Computed values

Within transition-state theory on r2SCAN+rVV10, Mo(CO)6 adsorbed on a full inhibitor layer of benzotriazole (bound by benzotriazole → C6H4N3* + ½ H2; 5.0 per nm²) on bare TiN(100) surface (1.78 nm² supercell, gas pressure 10 Pa) (remark: not checked against measurements; with estimated vibrations) is found to have a log10 of the equilibrium fractional coverage by the intact molecule at 250 °C, ignoring reactions of -9.6.
The reaction Ru(EtCp)2 → Ru(EtCp)* + EtCp* (Ru(EtCp)2 = bis(ethylcyclopentadienyl)ruthenium) on non-crystalline RuO2 skin on Ru(0001) carrying 3.8 OH groups per nm² (native oxide of ruthenium, modelled) (1.57 nm² supercell, gas pressure 10 Pa) was studied in transition-state theory on rev-vdW-DF2//r2SCAN+rVV10 (remark: this method missed its lab check on sticking probabilities; a lower path may exist; its electronic state is in doubt; one patch of a glass that a learned potential made; the saddle covers only part of the step; with estimated vibrations), where its log10 of the rate constant from the adsorbed state in s⁻¹ at 250 °C equals -4.8.
The reaction O-[C3H9Si]* + Y(MeCp)3 → O-Y(MeCp)2* + [C3H9Si]MeCp (Y(MeCp)3 = tris(methylcyclopentadienyl)yttrium) at a full inhibitor layer of (dimethylamino)trimethylsilane (bound by SiMe3(NMe2) + H* → SiC3H9* + C2H7N; 2.8 per nm²) on amorphous SiO2 with 4.1 OH per 100 Å² of surface (supercell area of 1.45 nm²) was studied in optB88-vdW//r2SCAN+rVV10 (remark: not checked against measurements; a spectator ligand has slipped on or left its metal; one patch of a glass that a learned potential made; the slab has a lower form), where its reaction energy from the separated reactants to the adsorbed products equals 1.97 eV.
Within transition-state theory on optB88-vdW//r2SCAN+rVV10, tetrakis(dimethylamido)hafnium adsorbed on a full inhibitor layer of (dimethylamino)dimethyl(octyl)silane (bound by SiMe2(nOct)(NMe2) → SiC11H26N* + CH3*; 1.3 per nm²), less one molecule per cell, on bare W(110) (1.48 nm² cell, gas at 10 Pa) (remark: not checked against measurements; with estimated vibrations) is found to have a log10 of the equilibrium fractional coverage by the intact molecule at 250 °C, ignoring reactions of -3.3.
Within HSE06-D3(BJ)//r2SCAN+rVV10, the reaction O-H* + MoCl5 → O-MoCl4* + HCl at a full inhibitor layer of trimethoxy(propyl)silane (bound by Si(nPr)(OMe)3 + H* → SiC5H13O2* + CH4O; 2.0 per nm²) on amorphous WO3 with 4.1 OH/nm² (model of the native oxide on W) (supercell area of 1.46 nm²) (remark: not checked against measurements; a surface atom is drawn up, over an unknown barrier; one patch of a glass that a learned potential made) is found to have a reaction energy from the separated reactants to the adsorbed products of -0.67 eV and a ΔE_rxn (separated reactants → separated products) of -0.01 eV.
The reaction Mo(cht)(CO)3 → Mo(cht)(CO)2* + CO* (Mo(cht)(CO)3 = tricarbonyl(cycloheptatriene)molybdenum) at a full inhibitor layer of acetic acid (bound by AcOH → C2H3O* + O* + ½ H2; 3.9 per nm²) on bare Mo(110) slab (1.54 nm² supercell, gas pressure 10 Pa) was studied in transition-state theory on r2SCAN+rVV10 (remark: not checked against measurements; a spectator ligand has slipped on or left its metal; a structure isn't fully relaxed; from a constrained structure, not a true saddle; the product can fall back, so it assumes a further step that takes 1 s; the top may be a constrained point on the way into the layer; with estimated vibrations), where its log10(r_net / s⁻¹) per site at 150 °C, competing reactions neglected equals -8.3, its log10(r_net / s⁻¹) per site at 250 °C, competing reactions neglected equals -9.8 and its log10(r_net / s⁻¹) per site at 350 °C, competing reactions neglected equals -10.9.
Within transition-state theory on rev-vdW-DF2//r2SCAN+rVV10, (cyclopentadienyl)tris(dimethylamido)hafnium adsorbed on a full inhibitor layer of 1-octanethiol (bound by OctSH + OH* → C8H17S* + H2O; 4.2 per nm²), less one molecule per cell, on amorphous HfO2 with 6.7 OH per 100 Å² of surface (1.19 nm² supercell, gas pressure 10 Pa) (remark: not checked against measurements; one patch of a glass that a learned potential made; with estimated vibrations) is found to have a log10 of the equilibrium fractional coverage by the intact molecule at 250 °C, ignoring reactions of -8.7.
The reaction [C4H9S]* + HfCl4 → Cl* + [C4H9S]HfCl3 at a full inhibitor layer of butanethiol (bound by BuSH + NH2* → C4H9S* + NH3; 3.4 per nm²), less one molecule per cell, on (2×1)-reconstructed Si(100) with each dimer capped by one NH2 and one H (NH2 groups all on the same side of the row) (1.18 nm² supercell, gas pressure 10 Pa) was studied in transition-state theory on optB88-vdW//r2SCAN+rVV10 (remark: not checked against measurements; the separated products may be too high; with estimated vibrations), where its Arrhenius desorption energy E_des of the gaseous product, T = 250 °C equals 1.56 eV and its 250 °C desorption rate constant of the gaseous product, as log10(k/s⁻¹) equals 5.6.
Within transition-state theory on r2SCAN+rVV10, the reaction Ru(dmbd)(CO)2* + H2 → Ru(dmbd)(CO)2(H2) (which leaves the surface) on amorphous MoO3 with 4.1 OH per nm² (a model of molybdenum's native oxide), carrying the product of Ru(dmbd)(CO)3 → Ru(dmbd)(CO)2* + CO (1.46 nm² cell, gas at 10 Pa) (remark: not checked against measurements; a lower path may exist; a spin crossing wasn't calculated; a structure isn't fully relaxed; its electronic state is in doubt; no saddle was found; one patch of a glass that a learned potential made; the precursor's own reaction is doubtful) is found to have a log10(r_net / s⁻¹) per site at 150 °C, competing reactions neglected of -7.4, a log10(r_net / s⁻¹) per site at 250 °C, competing reactions neglected of -4.6, a log10(r_net / s⁻¹) per site at 350 °C, competing reactions neglected of -2.7 and a log10(r_net / s⁻¹) per site at 450 °C, competing reactions neglected of -1.3.
Within r2SCAN+rVV10, H2O adsorbed on a full inhibitor layer of 2,2,6,6-tetramethyl-3,5-heptanedione (enol) (bound by Hthd + NH2* → C11H19O2* + NH3; 1.7 per nm²) on a-Si3N4 slab terminated by NH2 (4.3 nm⁻²) and NH (4.3 nm⁻²) (supercell area of 1.16 nm²) (remark: one patch of a glass that a learned potential made; the slab has a lower form) is found to have a change in the cell's dipole moment on adsorption (positive if its positive end points outward) of -0.02 e Å, a ΔZPE for adsorption of 0.10 eV and an entropy of adsorption in the harmonic approximation at 250 °C and 1 bar of -144 J/(mol K).
Within r2SCAN+rVV10, the reaction Ge-H* + RuCp2 → Ge-Ru(C5H5)* + CpH (RuCp2 = bis(cyclopentadienyl)ruthenium) on H-covered Si0.5Ge0.5(100)-(2×1) in which both atoms of every dimer carry one H each (supercell area of 1.22 nm²) (remark: this method missed its lab check on barriers; one random arrangement of the alloy) is found to have an activation barrier from the adsorbed state of 1.84 eV and a transition-state energy relative to the separated reactants of 1.26 eV.
Within transition-state theory on HSE06-D3(BJ)//r2SCAN+rVV10, the reaction MoO2Br* + H2 → MoHOBr(OH)* on amorphous TiO2 with 4.1 OH per square nanometre, following O-H* + MoO2Br2 → O-MoO2Br* + HBr (1.46 nm² supercell, gas pressure 10 Pa) (remark: not checked against measurements; one patch of a glass that a learned potential made; the precursor's own reaction is doubtful; the product can fall back, so it assumes a further step that takes 1 s; with estimated vibrations) is found to have a log10(r_net / s⁻¹) per site at 150 °C, competing reactions neglected of -16.7, a log10(r_net / s⁻¹) per site at 250 °C, competing reactions neglected of -13.1, a log10(r_net / s⁻¹) per site at 350 °C, competing reactions neglected of -11.6 and a log10(r_net / s⁻¹) per site at 450 °C, competing reactions neglected of -11.6.